{"formula": "Ta2Ca3Na2O9", "sg": "No. 155", "xc": "DFT-r2SCAN", "formation energy [eV per atom]": -2.97}